Crystal & Symmetry & System & Functional & Formation energy E_f [eV] \\
\hline
VTa5CN5 & P3m1 & neutral vacant tantalum site (site 4 of 5), 48-atom cell, μi = μi(pure element) & PBEsol & 4.3 \\